DFT-PBEsol gives CuSn4 (space group P3_121) (remark: without LO-TO splitting) a highest phonon wavenumber at q = 0 (without LO–TO splitting) of 159 cm⁻¹.